Simulation summary

monoclinic TiTa₂NbC₄ (#12), +2% [100] uniaxial strain by revTPSS => calculated Eg 0.00 eV
trigonal CdHgAsCl (#156) by AM05 => calculated Eg 0.00 eV
rock-salt AgCl (#225), initialized in the P21/m phase by HSE06@PBE => calculated Eg 2.35 eV; vs experiment: band gap = 3.2 eV (298 K)
monoclinic CaHg₂ZrS₄ (#7) by HSE06 => calculated Eg 1.60 eV
pyrochlore Cd₂Ta₂O₇, (001) in-plane biaxial strain of -3% by SCAN => calculated Eg 2.43 eV; vs experiment: unstrained Cd2Ta2O7 (Fd-3m): band gap = 3.35 eV
monoclinic AgP₂ (#14) by HSE03 => calculated Eg 1.12 eV
tetragonal InAgO (#123), lattice fixed to that of InNaO by PBE => calculated Eg 0.00 eV
HfSn2GeO8 (Cmm2) by HSE06@PBE => calculated Eg 3.84 eV
Al3GaBi4 (P-43m), -0.5% biaxial strain in the (001) plane by r2SCAN+D3(BJ) => calculated Eg 0.00 eV
monoclinic Al₃BAs₄ (#8) by PBE => calculated Eg 0.31 eV
tetragonal Pb₃Ti₂SnO₉ (#123) by r2SCAN => calculated Eg 2.10 eV
W₂MoSe₆, 2D form by LDA => calculated Eg 1.60 eV
Ag2ZnSnS4 (I-42m) by HSE06@PBE => calculated Eg 1.22 eV
BN, 2D form, under an in-plane biaxial strain of +2% by r2SCAN => calculated Eg 5.26 eV
Fe4Co2PtNi (C2/m), +2% biaxial strain in the (001) plane, other dimensions held by PBE => calculated Eg 0.00 eV
orthorhombic Pb₂SnTiO₆ (#25) by HSEsol => calculated Eg 3.01 eV
cubic ordered PbHf₀.₅Ti₀.₅O₃ (#225) by HSE06 => calculated Eg 3.92 eV
tetragonal Ba₂FeNbO₆ (#123), +1.2% [001] uniaxial strain by PBEsol (remark: not the ground state) => calculated Eg 0.00 eV
Ni3Co3Al2 (P-6m2), on the lattice of Ir3Co3Al2 by LDA => calculated Eg 0.00 eV
tetragonal WRu₂Co (#123), lattice fixed to that of TaRu₂Co by rSCAN => calculated Eg 0.00 eV
trigonal AlNO₄ (#152) by PBE => calculated Eg 5.66 eV
Ge2SiN4 (Pm), +2% uniaxial strain along [010] by mBJ => calculated Eg 4.19 eV
orthorhombic ordered NbW₀.₅Mo₀.₅S₄ (#25) by PBE+D3(BJ) => calculated Eg 0.00 eV
In2Ga3AlN6 (P3m1) by PBE0@PBE => calculated Eg 2.47 eV